Computed values

[r2SCAN meta-GGA] a-SiO2/a-HfO2 heterostructure with a ternary oxide interlayer of 50 cation% In and 50 cation% Sc (remark: a learned potential made the glass): Vth shift = -0.080 V, increase in stack thickness = 2.23 Å, ΔE per cation vs. crystalline oxide = 0.315 eV
[r2SCAN+rVV10 with HSE06 band edges] P212121 GeF2(101) contacted by Fm-3m Pt(111) (remark: this method failed a lab check: a barrier's change between two metals on one substrate): Ec − EF at the interface = 2.62 eV, EF − Ev at the interface = 2.52 eV
[r2SCAN+rVV10] I4/m Nb5Se4(100) on I4/m Zr5Te4(100): work of separation = 0.626 J/m², d_min (film–substrate) = 2.51 Å, V_CPD = 0.593 eV
[r2SCAN+rVV10] Pnma SrZnO2(001) on P63/mmc BN(0001): work of separation = 0.607 J/m², d_min (film–substrate) = 1.56 Å, interface dipole = -0.495 eV
[r2SCAN+rVV10 with HSE06 band edges] 2D heterostructure GaS/PtTeS (remark: this method failed a lab check: barrier for holes): valence band offset ΔEv (positive if lower in the top layer) = 0.400 eV
[r2SCAN+rVV10 with HSE06 band edges] F-43m InP(111)A/P63/mmc Na3As(0001), coincidence cell 2: valence band offset ΔEv (positive if lower in the substrate) = 0.0199 eV, conduction band offset ΔEc (positive if lower in the substrate) = 0.685 eV
[r2SCAN+rVV10 with HSE06 band edges] monolayer ZrNCl on Ta(111) (remark: this method failed a lab check: a barrier's change between two contacts, against spectra): Ec − EF at the interface = -0.137 eV, EF − Ev at the interface = 3.02 eV
[r2SCAN+rVV10] P-421c Pd4S(110) on Fm-3m TiN(100): work of separation = 2.30 J/m², d_min (film–substrate) = 2.07 Å, V_CPD = 2.08 eV